According to HSE06+SOC, conduction-band electrons in wurtzite AlAs has a Seebeck coefficient at 300 K and a carrier concentration of 1e+18 cm⁻³ of -584 uV/K, a Seebeck coefficient at 300 K and a carrier concentration of 1e+19 cm⁻³ of -387 uV/K, a Seebeck coefficient at 300 K and a carrier concentration of 1e+20 cm⁻³ of -199 uV/K and a Seebeck coefficient at 300 K and a carrier concentration of 1e+21 cm⁻³ of -59 uV/K.